Q: What does HSE06 ΔSCF on r2SCAN+rVV10 geometries give for a surface Ga atom (bonded to 2 O and 2 F, and to 2 Cl of the adsorbate; 0.9 Å below the adsorbate-free surface's top heavy atom) beside reacted HfCl4 (split into Cl3Hf (on F and Ga) and Cl (on Ga)) on fluorinated β-Ga2O3(010), with 2.9 terminal F and 8.7 bridging F per nm² (coverage 0.73 per nm²) (remark: its lab check passed, but had no case like this; the surface is metastable, as it has a lower form; other products may be lower)?
A: The Ga 2p3/2 CLS relative to the substrate component is 0.81 eV.